| compound | symmetry | theory | remark | density of electronic states g(E) within roughly 0.4 eV on either side of the Fermi level [states/eV per atom] | spin polarization ratio near the Fermi energy [%] | max. atomic spin moment ms [Bohr magnetons] | mixing energy relative to MnPt5 and MnPd5 in the C2/m structure [meV atom⁻¹] |
|---|---|---|---|---|---|---|---|
| MnPd4Pt | No. 12 | r2SCAN+rVV10 | not the ground state | 0.953 | 1.18 | 4.284 | -17.93 |